Simulation summary

| Formula | Case | Theory | Zero-point vibrational energy [eV] |
|---|---|---|---|
| gaseous CrO3⁻ | doublet, anion of: chromium trioxide | ωB97X-D3(BJ) | 0.238 |